Calculated properties

amorphous InGaZnO4 of low density (5.24 g/cm³), 7 O atoms (those within 4 Å of the defect) at an O vacancy (charge +2; the missing O was bonded to 2 In and 2 Zn; nearest metals Zn at 2.3 Å, Zn at 3.1 Å, In at 3.1 Å and In at 3.2 Å) by r2SCAN (remark: not checked against measurements; a learned potential made the glass; without the cell's charged background, about 0.2 eV higher per unit of positive charge) => average defect-induced change in the initial-state O 1s binding energy of the same atoms -0.33 eV
an isolated pair of neutral K and Pt atoms, lowest electronic state found, spin-unrestricted by scalar-relativistic r2SCAN => expectation value of the total spin-squared operator S² at r = 0.3 Å 0.75, expectation value of the total spin-squared operator S² at r = 0.35 Å 0.75, expectation value of the total spin-squared operator S² at r = 0.4 Å 0.75, expectation value of the total spin-squared operator S² at r = 0.45 Å 0.76, expectation value of the total spin-squared operator S² at r = 0.5 Å 0.76, expectation value of the total spin-squared operator S² at r = 0.6 Å 0.75